First-principles data

Task: estimate the r2SCAN with HSE06 band edges result for Co on Cu's site in CaCu2S2 (P-3m1) (remark: further charges may be stable).
Answer: ZPL (e⁻ capture at q = +1) 1.62 eV, lattice reorganization energy λ (e⁻ capture, initial q = +1) 0.21 eV, mean phonon energy ħω for electron capture at q = +1 31 meV, lower-bound Huang-Rhys factor for capture of an electron by the defect with charge +1 6.7, classical activation energy for non-radiative electron capture by a centre of charge +1 2.35 eV and emission peak energy for radiative electron capture in charge state +1 1.41 eV

Q: What does r2SCAN with HSE06 band edges give for the point defect V$_{Si}$ in Be$_2$GeSiP$_4$ (I$\bar{4}$)?
A: The (2+/1+) defect level above the top of the valence band is 0.11 eV, the (2+/1+) defect level below the bottom of the conduction band is 1.46 eV, the (1+/0) defect level above the top of the valence band is 0.53 eV and the (1+/0) defect level below the bottom of the conduction band is 1.05 eV.

Experiment gives GaP (F-43m) a surface energy of 2.6 J/m² (single crystal, (100) face, indentation bend fracture).
Task: estimate the r2SCAN result for wurtzite GaP(11$\bar{2}$0) (outermost layer GaP, subsurface GaP).
Answer: surface formation energy 0.80 J/m^2

Q: What does r2SCAN+rVV10 give for Be$_4$CdTe$_5$(1110) (I$\bar{4}$m2) (outermost layer Te, subsurface CdBe$_4$Te$_3$)?
A: The perpendicular relaxation of the outermost tellurium atoms away from the slab's central plane is 0.26 Å.

Q: What does r2SCAN give for CuBaSi(110) (P2$_1$3) (outermost layer CuBaSi, subsurface Si)?
A: The vacuum work function is 3.14 eV.

Task: estimate the r2SCAN with HSE06 band edges result for Se vacancy in Na2PtSe2 (Cmc21) (site 4a at 0 0.05 0.26) (remark: further charges may be stable).
Answer: no-phonon line energy for hole trapping by the defect in charge state -1 1.62 eV, Franck–Condon shift for hole capture at charge -1 0.36 eV, mean phonon energy of the q → q + 1 hole-capture transition with q = -1 17 meV, Huang–Rhys factor (lower bound) for hole capture in the -1 charge state 20.9, classical activation energy for non-radiative capture of a hole by the defect with charge -1 1.11 eV and luminescence peak if a centre of charge -1 captures a hole radiatively 1.27 eV

Q: What does r2SCAN give for the (100) surface of Ni2VSn (C2/m) (ending in Ni over Sn and Ni and, on the other side, ending in V over Ni)?
A: The mean E$_{surf}$ is 1.71 J/m^2 and the mean direction-averaged surface stress (tensile positive) is 0.6 N/m.

Q: What does r2SCAN give for a random alloy of Ni0.733Co0.267Al (Pm-3m)?
A: The V/N is 11.7 Å³ per atom.

Task: estimate the HSE06 result for the (Hf$_{In}$–C$_{O}$) defect complex in bixbyite In$_2$O$_3$ (Ia$\bar{3}$) (remark: C_O–Hf_In(+7) may not be converged).
Answer: metastable (7+/6+) defect level above the top of the valence band 1.25 eV and metastable (7+/6+) defect level below the bottom of the conduction band 1.35 eV

Q: What does HSE06 give for alpha-AgF$_2$(010) (outermost layer F, subsurface Ag, from the bulk band edges)?
A: The IP is 9.13 eV.

Task: estimate the r2SCAN+rVV10 result for HgTe (F-43m).
Answer: N(E$_F$) including spin-orbit coupling 0.00 per eV per atom

Task: estimate the r2SCAN result for AlB2-type YB$_2$(10$\bar{1}$0) (outermost layer Y, subsurface B and, on the other side, outermost layer B, subsurface B).
Answer: mean E$_{surf}$ 2.50 J/m^2 and mean direction-averaged surface stress (tensile positive) 1.6 N/m

Q: What does r2SCAN give for the (H$_{i}$–F$_{O}$) defect complex in zincite (ZnO) (remark: F_O–H_i(+2) is lower with its parts further apart)?
A: The (2+/0) defect level above the top of the valence band is 1.39 eV.

Q: What does r2SCAN give for Ni$_2$La$_3$P$_2$N$_3$(103) (I4/mmm) (outermost layer La, subsurface La and Ni)?
A: The vacuum work function is 3.13 eV.

Task: estimate the HSE06 result for the (V$_{S}$–Ta$_{W}$) defect complex in tungstenite (WS$_2$) (P6$_3$/mmc).
Answer: μ$_{spin}$(q = -1) 0 Bohr magnetons

Q: What does r2SCAN with HSE06 band edges give for the point defect V$_{O}$ in zircon-type ScAsO$_4$ (I4$_1$/amd) (optimal growth conditions for forming the defect) (remark: further charges may be stable)?
A: The ΔE$_f$(q = +2) with the Fermi energy at the VBM is -3.68 eV, the ΔE$_f$(q = +1) with the Fermi energy at the VBM is -1.20 eV and the ΔE$_f$(q = 0) with the Fermi energy at the VBM is 0.63 eV.